Computed values

Mg$_{12}$Zn$_{2}$InGa$_{3}$ (space group P$\bar{6}$) was studied in MS2 (remark: doubtful: it includes the strain energy of another functional's geometry), where its energy of mixing from Mg6ZnGa2 and Mg6ZnIn2 in the P-62m structure equals 1.646 meV/atom.

Within vdW-DF-C09, Mg$_{6}$ZnInGa (space group P$\bar{6}$2c) (remark: doubtful: it includes the strain energy of another functional's geometry) is found to have an energy of mixing from Mg6ZnGa2 and Mg6ZnIn2 in the P-62m structure of 3.830 meV/atom.